Simulation summary

- vacuum-separated HfO2 (011) slab containing 12 cation planes and constructed from the non-centrosymmetric orthorhombic structure (space group Pca2_1), polar axis c, 1×2 cell, with 1 × (O²⁻ added on the positive face and O²⁻ taken off on the negative face) per 74 Å² cell: r2SCAN+rVV10 (remark: not checked against measurements) eff. coordination no., cation layer 7 from the positive-polarization side 6.8, eff. coordination no., cation layer 8 from the positive-polarization side 6.8, eff. coordination no., cation layer 9 from the positive-polarization side 6.8, eff. coordination no., cation layer 10 from the positive-polarization side 6.6, eff. coordination no., cation layer 11 from the positive-polarization side 6.4, eff. coordination no., cation layer 12 from the positive-polarization side 5.0